First-principles data

Q: What does HSE06 give for NaSnF2I [P21/m]?
A: The ⟨d_NN⟩ (I site, 9-fold coordination) is 3.506 Å.